DFT results

DFT (LDA) run on cation-codoped polar orthorhombic HfO2 containing Sr (3.12% of cation sites) and Ta (6.25% of cation sites), stress-free, one quasi-random Hf29Ta2SrO64 cell, uniform polarization reversal with the polar and spacer layers swapping roles (remark: not checked against measurements; the band's highest image may be no saddle; another path to the same state is lower) finished: ΔEsw (switching barrier) = 120.2 meV per formula unit
DFT-r2SCAN run on Ge at the coincidence-site interface formed by Mo(110) and 3C-SiC(111) with Si termination, one solute atom per 0.84 nm², matched at 6:5 surface cells, rotated by 19.5°, SiC strained by 2.3% and 0.2% (remark: not checked against measurements; an idealized interface, with no sites tried inside the SiC; includes a transfer of charge that parted faces wouldn't have) finished: free-surface segregation energy of a substitutional solute in bulk molybdenum, segregated to the SiC fracture surface (negative if bound) = -1.23 eV
DFT-r2SCAN run on amorphous indium zinc oxide with an atomic In:Zn ratio of 5:1, O atom (neighbours In at 2.12 Å (which has 5 O), In at 2.13 Å (5 O), Zn at 2.21 Å (5 O), In at 2.36 Å (6 O); 2.03 Å from the defect) at an O vacancy holding one H (charge +1; as H on metal; the missing O was bonded to 4 In; nearest metals In at 2.0 Å, In at 2.3 Å, In at 2.5 Å, In at 2.9 Å and Zn at 3.4 Å) (remark: not checked against measurements; a learned potential made the glass; without the cell's charged background, about 0.2 eV higher per unit of positive charge; with the core hole its sign may differ) finished: initial-state contribution to the O 1s binding energy shift from the average over O atoms in the defect-free film = 0.05 eV, initial-state chemical shift of the O 1s XPS binding energy from the same atom's defect-free value = 0.49 eV
RPBE ΔSCF on r²SCAN+rVV10 geometries run on clean Cu(111), surface Cu atom (bonded to 9 Cu, and to N of the adsorbate; 0.2 Å above the adsorbate-free surface's top heavy atom; one of 2 alike) beside the adsorbed product of the step Ta(NMe2)5 → Ta(NMe2)4* + NMe2*, coverage 1.14 per nm² (remark: its lab check passed, but had no case like this; the product may have lower forms) finished: Cu 2p3/2 BE (vs. EF, one-point calibration to experiment) = 932.45 eV, Cu 2p3/2 core-level shift with respect to the substrate line = -0.36 eV
r²SCAN on HSE06 geometries run on h-boron nitride in P6_3/mmc, defect pair of a substitutional Be impurity at the B site and a substitutional Si impurity at the B site, at the measured lattice, charge -1, spin 1/2, about C1 symmetry, nucleus: N with 2 B at 1.42 to 1.43 Å and 1 Si at 1.70 Å, 1.7 Å from the atom with the most spin (remark: this charge is never the stable one) finished: CQ(¹⁴N) = -1.14 MHz, spin density integrated over the atom's Voronoi cell = 0.051 electrons
LAK with a full core hole on r²SCAN geometries run on amorphous Ga-Zn oxide (Ga:Zn = 1:1), O atom (neighbours Ga at 1.88 Å (which has 4 O), Zn at 1.97 Å (4 O), Ga at 2.00 Å (6 O)), defect-free, quenched sample 7, 1 eV broadening, energy scale calibrated to ZnO's measured peak (remark: not checked against measurements; a learned potential made the glass) finished: O K-edge XANES peak height (absolute cross section, peak 1 of 4) = 1.30 Mb, σ_peak (O K-edge, 2nd of 4 peaks) = 0.65 Mb, O K-edge NEXAFS cross section at the 3rd of 4 maxima = 0.42 Mb, absolute height of the 4th of 4 oxygen K-edge XAS peaks = 0.38 Mb
BEEF-vdW on rev-vdW-DF2 geometries run on hexagonal La2O3, clean (0001) surface, ordered monolayer of the carboxylic acid C5H10O2 (R-COOH → RCOO* + H*, R = butyl, H* on a surface anion), 3.74 molecules per nm², 2 per cell (remark: not checked against measurements; includes a rearrangement of the surface) finished: SAM formation energy per molecule vs the unfunctionalized surface and gas-phase precursor (negative if exothermic) = -1.77 eV
LAK on r²SCAN geometries run on amorphous In-Ga-Zn oxide (In:Ga:Zn = 2:1:3), O atom (bonded to 3 In and 1 Ga; 2.78 Å from the defect) at an O vacancy (charge 0; the missing O was bonded to 2 In, 1 Ga and 1 Zn; nearest metals In at 2.3 Å, In at 2.4 Å, Zn at 2.5 Å, Ga at 3.0 Å and Zn at 3.2 Å) (remark: such values missed their lab check; a learned potential made the glass) finished: ¹⁷O quadrupolar coupling constant C_Q = 3.68 MHz